Computed values

Within TASK, Na4CdAs2 [R-3m] is found to have a computed bandgap of 1.93 eV.
Within r²SCAN, tetragonal Ta$_2$Al [I4/mmm, #139] is found to have a ΔE$_f$ of -0.15 eV atom⁻¹. Experimentally, Ta2Al (P42/mnm) has a formation enthalpy of -34.2 kJ/mol (298 K, Knudsen effusion mass spectrometry).
Within r²SCAN, rhombohedral CsICl$_6$ [R-3, #148] (-4.5% biaxial strain parallel to (0001), zero out-of-plane strain) is found to have a CBM effective mass of 1.25 m_0.
Within PBEsol, tetragonal Ag$_2$ZnF$_4$ [I4/mmm, #139] is found to have a V/N of 13.7 A^3/atom.
Within HSE06, rhombohedral Zn$_3$Ga$_2$Se$_6$ [R3, #146] (+2% biaxial strain parallel to (10-10), zero out-of-plane strain) is found to have a computed bandgap of 2.14 eV.
Within PET-OMAD-S (machine-learned potential), Sr2CaPBi [P4/mmm] is found to have a bulk modulus B of 35 GPa.
Within HSE12, La2CoAlO6 [R-3] is found to have a computed direct gap E$_g$,dir of 4.832 eV.
Within HSE06, monoclinic Mg$_2$ZnHgTe$_4$ [Pm, #6] is found to have a cell parameter a of 6.415 angstrom, a cell parameter along the b axis of 4.526 angstrom, a length of lattice vector c of 9.052 angstrom, a crystallographic density D$_x$ of 5.212 g/cc and a ⟨d$_{NN}$⟩ of 2.733 angstrom.
Within r²SCAN, orthorhombic Hf$_2$FeIr$_3$ [Cmmm, #65] (+0.75% uniaxial strain parallel to [001]) is found to have a net spin moment of 0.42 Bohr magnetons per atom.
Within PBEsol, Nb3Au2 [I4/mmm] (-0.5% biaxial strain in the (001) plane) is found to have an electronic density of states near the Fermi level (within about 0.2 eV) of 0.681 states/eV per atom, a strain energy per atom of 0.864 meV/atom and a mean in-plane stress σ$_∥$ (positive = tensile) of -1.486 GPa.
Within GLLB-SC, monoclinic CsLiTeBr$_4$Cl$_2$ [C2, #5] (at 4 gigapascals) is found to have a direction-averaged hole mass m$_h$ (harmonic mean) of 3.053 m_0.
Within PET-OMAD-S (machine-learned potential), Ag3TlGa2Se6 [I-4] is found to have a Voigt–Reuss–Hill shear modulus of 15.99 GPa, a Hill Young's modulus E$_H$ of 43.63 GPa, an elastic stiffness c11 of 67.88 GPa, an elastic stiffness c12 of 48.27 GPa, an elastic stiffness c13 of 46.86 GPa and an elastic stiffness c33 of 63.60 GPa.